Computed values

At the r2SCAN+rVV10 level, the etch step (*O)SnF3 + H2O(g) → *OH + SnF3(OH)(g) (H2O breaking the last Sn-O back bond; once the site has reacted with 2 HF; Sn in place of the reacting Si atom; the site also has a dative bond to *OH) on (101)-oriented α-cristobalite SiO2 with 4.9 single surface silanol groups per square nanometer (simulation box with 1.63 nm² in-plane area) (remark: other bonds change too) shows a new O-H bond length in the product of 0.97 Å.